First-principles data

Q: What does r2SCAN meta-GGA give for nickel silver antimonide (Ni₄AgSb) (C2/m, #12)?
A: The mean distance from the Ag site to its 12 nearest neighbours is 2.658 Å.